crystal; symmetry; method; result
In4Te2SeS; No. 160; r2SCAN+D3(BJ); "lattice parameter along the a axis 4.144 Å; unit-cell edge length c 51.15 Å; density 5.405 g/cm^3; mean nearest-neighbour (NN) spacing 2.713 Å"
intermetallic Pt2Cu3Al5; No. 123; DFT (PBEsol); volume per atom 13.6 A^3/atom
scandium germanide (Sc5Ge3); No. 193; HSE06 hybrid DFT; theoretical band gap E_g 0.00 eV
Al3Sc9SO2; No. 164; SevenNet-l3i5 (machine-learned potential); K_0 112 GPa